crystal	space group	theory	remark	mixing enthalpy with respect to P4/mmm Ba2HfZrO6 and P4/mmm Sr2HfZrO6 [meV/atom]
orthorhombic ordered Ba0.5Sr0.5Hf0.5Zr0.5O3	#47	revPBE	doubtful: it includes the strain energy of another functional's geometry	1.765